First-principles data

## monoclinic Au4Ca3Mg2 (C2/m)
r2SCAN results
volume: 23.7 Å3/atom

## tetragonal BaMg4Pd2 (P4_2/mnm)
r2SCAN results
volume: 22.8 Å3/atom

## rhombohedral B2Ca3Pt7 (R-3m)
r2SCAN results
volume: 16.5 Å3/atom

## RuNb4S8 (P63/mmc)
r2SCAN results
volume: 17.8 Å3/atom

## monoclinic C10H12Br4CuN2 (C2/c)
r²SCAN+rVV10 results
volume: 12.9 Å3/atom

## Ra2InNbO6 (Fm-3m)
r2SCAN results
volume: 14.8 Å3/atom

## hexagonal AsC2Hf4S (P-6m2)
r2SCAN results
volume: 15.3 Å3/atom

## GdThAs2 (R-3m)
r²SCAN+rVV10 results
volume: 26.0 Å3/atom